Calculated properties

* rock-salt MgO, vacant Mg site (VMg), charge +2, spin 2, about D4h symmetry, nucleus: Mg with 6 O at 2.07 to 2.14 Å, 2.14 Å from the atom with the most spin, mean of 8 alike: DD-PBE0 on HSE06 geometries (remark: HSE06, which gave the structure, may spread the hole too far; the isotropic part lacks core polarization) isotropic ²⁵Mg hyperfine coupling a 0.66 MHz, axial ²⁵Mg hyperfine coupling b (A∥ = a + 2b) -0.06 MHz